Simulation summary

1. near-interfacial V_In defect with one H atom added, a-HfO2 on a-In2O3, 0.8 Å into the amorphous In2O3 from interface 1: HSE06 (remark: one site in one model; the glass itself may hold the carrier; involves a charge at which the stack's own anions bond to each other; this method missed its lab check) defect level (+2/-1) above EV of a-In2O3 1.38 eV, defect level (+2/-2) above EV of a-In2O3 1.32 eV